{"compound": "aluminum–tantalum neutral-atom pair in isolation", "system": "lowest electronic state found, spin-unrestricted", "method": "scalar-relativistic r2SCAN", "⟨S²⟩(R = 0.6 Å)": 2.14, "⟨S²⟩(R = 0.7 Å)": 2.04, "⟨S²⟩(R = 0.8 Å)": 2.02, "⟨S²⟩(R = 0.9 Å)": 2.02, "⟨S²⟩(R = 1 Å)": 2.12, "⟨S²⟩(R = 1.1 Å)": 2.09}
{"compound": "an isolated pair of neutral Cu and Ru atoms", "system": "lowest electronic state found, spin-unrestricted", "method": "scalar-relativistic r2SCAN", "⟨S²⟩(R = 2.2 Å)": 3.80}
{"compound": "lutetium–thallium neutral-atom pair in isolation", "system": "lowest electronic state found, spin-unrestricted", "method": "scalar-relativistic r2SCAN", "⟨S²⟩(R = 1.6 Å)": 2.02, "⟨S²⟩(R = 1.8 Å)": 2.03, "⟨S²⟩(R = 2 Å)": 2.06, "⟨S²⟩(R = 2.2 Å)": 2.10, "⟨S²⟩(R = 2.4 Å)": 2.12, "⟨S²⟩(R = 2.6 Å)": 2.12}
{"compound": "an isolated pair of neutral Li and Pb atoms", "system": "lowest electronic state found, spin-unrestricted", "method": "scalar-relativistic r2SCAN", "⟨S²⟩(R = 1.5 Å)": 3.76, "⟨S²⟩(R = 1.6 Å)": 3.76, "⟨S²⟩(R = 1.8 Å)": 3.76, "⟨S²⟩(R = 2 Å)": 3.76, "⟨S²⟩(R = 2.2 Å)": 3.76}
{"compound": "an isolated pair of neutral Si and Pt atoms", "system": "lowest electronic state found, spin-unrestricted", "method": "scalar-relativistic r2SCAN", "⟨S²⟩(R = 0.6 Å)": 2.01, "⟨S²⟩(R = 0.7 Å)": 2.01, "⟨S²⟩(R = 0.8 Å)": 2.01, "⟨S²⟩(R = 0.9 Å)": 2.05, "⟨S²⟩(R = 1 Å)": 2.01, "⟨S²⟩(R = 1.1 Å)": 2.01}
{"compound": "copper–osmium neutral-atom pair in isolation", "system": "lowest electronic state found, spin-unrestricted", "method": "scalar-relativistic r2SCAN", "⟨S²⟩(R = 1.4 Å)": 1.19, "⟨S²⟩(R = 1.5 Å)": 3.78, "⟨S²⟩(R = 1.6 Å)": 3.79, "⟨S²⟩(R = 1.8 Å)": 3.80, "⟨S²⟩(R = 2 Å)": 3.80, "⟨S²⟩(R = 2.2 Å)": 3.80}
{"compound": "molybdenum–tungsten neutral-atom pair in isolation", "system": "lowest electronic state found, spin-unrestricted", "method": "scalar-relativistic r2SCAN", "⟨S²⟩(R = 0.35 Å)": 0.00, "⟨S²⟩(R = 0.4 Å)": 2.01, "⟨S²⟩(R = 0.45 Å)": 2.01, "⟨S²⟩(R = 0.5 Å)": 2.01, "⟨S²⟩(R = 0.6 Å)": 2.01, "⟨S²⟩(R = 0.7 Å)": 2.00}
{"compound": "beryllium–nickel neutral-atom pair in isolation", "system": "lowest electronic state found, spin-unrestricted", "method": "scalar-relativistic r2SCAN", "⟨S²⟩(R = 1.4 Å)": 0.00, "⟨S²⟩(R = 1.5 Å)": 0.00, "⟨S²⟩(R = 1.6 Å)": 0.00}
{"compound": "nitrogen–gold neutral-atom pair in isolation", "system": "lowest electronic state found, spin-unrestricted", "method": "scalar-relativistic r2SCAN", "⟨S²⟩(R = 1.1 Å)": 2.01, "⟨S²⟩(R = 1.2 Å)": 2.01, "⟨S²⟩(R = 1.3 Å)": 2.01, "⟨S²⟩(R = 1.4 Å)": 2.02, "⟨S²⟩(R = 1.5 Å)": 2.02, "⟨S²⟩(R = 1.6 Å)": 2.02}
{"compound": "neon–scandium neutral-atom pair in isolation", "system": "lowest electronic state found, spin-unrestricted", "method": "scalar-relativistic r2SCAN", "⟨S²⟩(R = 1.5 Å)": 0.79, "⟨S²⟩(R = 1.6 Å)": 0.81, "⟨S²⟩(R = 1.8 Å)": 0.88, "⟨S²⟩(R = 2 Å)": 0.96, "⟨S²⟩(R = 2.2 Å)": 1.22, "⟨S²⟩(R = 2.4 Å)": 1.23}
{"compound": "tellurium–cesium neutral-atom pair in isolation", "system": "lowest electronic state found, spin-unrestricted", "method": "scalar-relativistic r2SCAN", "⟨S²⟩(R = 0.35 Å)": 0.75, "⟨S²⟩(R = 0.4 Å)": 0.75, "⟨S²⟩(R = 0.45 Å)": 0.75, "⟨S²⟩(R = 0.5 Å)": 0.75, "⟨S²⟩(R = 0.6 Å)": 1.75, "⟨S²⟩(R = 0.7 Å)": 0.77}
{"compound": "chromium–molybdenum neutral-atom pair in isolation", "system": "lowest electronic state found, spin-unrestricted", "method": "scalar-relativistic r2SCAN", "⟨S²⟩(R = 2 Å)": 3.25}
{"compound": "bromine–lanthanum neutral-atom pair in isolation", "system": "lowest electronic state found, spin-unrestricted", "method": "scalar-relativistic r2SCAN", "⟨S²⟩(R = 0.7 Å)": 0.95, "⟨S²⟩(R = 0.8 Å)": 0.00, "⟨S²⟩(R = 0.9 Å)": 0.00, "⟨S²⟩(R = 1 Å)": 0.00, "⟨S²⟩(R = 1.1 Å)": 0.00, "⟨S²⟩(R = 1.2 Å)": 2.03}
{"compound": "titanium–gallium neutral-atom pair in isolation", "system": "lowest electronic state found, spin-unrestricted", "method": "scalar-relativistic r2SCAN", "⟨S²⟩(R = 2 Å)": 8.75, "⟨S²⟩(R = 2.2 Å)": 8.75}
{"compound": "magnesium–yttrium neutral-atom pair in isolation", "system": "lowest electronic state found, spin-unrestricted", "method": "scalar-relativistic r2SCAN", "⟨S²⟩(R = 0.5 Å)": 0.76, "⟨S²⟩(R = 0.6 Å)": 0.75, "⟨S²⟩(R = 0.7 Å)": 0.75, "⟨S²⟩(R = 0.8 Å)": 0.76, "⟨S²⟩(R = 0.9 Å)": 0.76, "⟨S²⟩(R = 1 Å)": 3.85}
{"compound": "ruthenium–xenon neutral-atom pair in isolation", "system": "lowest electronic state found, spin-unrestricted", "method": "scalar-relativistic r2SCAN", "⟨S²⟩(R = 0.35 Å)": 2.01, "⟨S²⟩(R = 0.4 Å)": 2.01, "⟨S²⟩(R = 0.45 Å)": 2.01, "⟨S²⟩(R = 0.5 Å)": 1.00, "⟨S²⟩(R = 0.6 Å)": 0.00, "⟨S²⟩(R = 0.7 Å)": 0.71}